DFT results

At the PBEsol level, Cu self-diffusion along the Σ5 (001) twist grain boundary in fcc Cu (remark: the same calculation in r2SCAN missed its lab check) shows a V_Cu formation energy of 0.67 eV and a SIA formation energy of Cu of 0.71 eV.